Task: estimate the rev-vdW-DF2 result for the reaction AlH(CH3)2Cl* + NiCl* → AlH(CH3)Cl* + Ni(CH3)Cl* on the Al/Ni-terminated NiAl(110) surface (remark: this method puts whole depositions too far uphill).
Answer: reaction energy relative to isolated adsorbed species, without coadsorbate interactions -0.92 eV

Task: estimate the rev-vdW-DF2 result for the reaction Ta(N(CH3)2)5(g) + 3 Al(CH3)3(g) → Al3Ta(s) + 5 CH3NCH2(g) + 2 C2H6(g) + 5 CH4(g) (remark: this method missed its lab check, putting depositions too far uphill).
Answer: electronic contribution to the reaction energy 1.16 eV, ΔG_rxn (200 °C, each gas at 1 bar) -3.78 eV, ΔG_rxn (300 °C, each gas at 1 bar) -4.74 eV and ΔG_rxn (400 °C, each gas at 1 bar) -5.69 eV